Calculated properties

crystal	symmetry	system	theory	result
SrLaVO4	I4mm	-	r²SCAN+U and HSE06	static dielectric constant 25.2
Cs2Mo3O9(SeO3)	P63	at 600 K	DFT (r2SCAN)	frequency below which heat is carried (50%) 62 cm-1; frequency below which heat is carried (90%) 679 cm-1
Ca5SnTe6	C2/m	n-type carriers	HSE06 + SOC	highest power factor over relaxation time (300 K) 10 ×10¹⁰ W/(m K² s); highest power factor over relaxation time (600 K) 27 ×10¹⁰ W/(m K² s); highest power factor over relaxation time (900 K) 45 ×10¹⁰ W/(m K² s)
SiSeS	Ima2	-	DFT (r2SCAN)	refractive indices for light polarised (along a) 2.301; refractive indices for light polarised (along b) 1.972; refractive indices for light polarised (along c) 1.912